Computed values

r²SCAN+U predicts that ScCrB2O6(10-14) in R-3 (on: cation) has an energy of adsorption of NH3 at a metal or metalloid ion site of -1.68 eV.

r²SCAN predicts that NbGa4O8(20-1) in C2/m has an energy of adsorption of NH3 at a metal or metalloid ion site of -1.59 eV.

r²SCAN+U predicts that W2Y2O7(010) in C2/m has an energy of adsorption of NH3 at a metal or metalloid ion site of -1.58 eV.

r²SCAN+U gives VNdO3(112) in P21/m an energy of adsorption of NH3 at a metal or metalloid ion site of -1.27 eV.

r²SCAN gives Sr4LaO10B3(010) in Cm (on: cation) (remark: with the NH3 split) an energy of adsorption of NH3 at a metal or metalloid ion site of -2.35 eV.